[r2SCAN meta-GGA] Ag5In2Sn2 in P-1, #2: reflectance (450 nm) = 79 %, reflectance (550 nm) = 80 %, reflectance (633 nm) = 78 %, reflectance (650 nm) = 78 %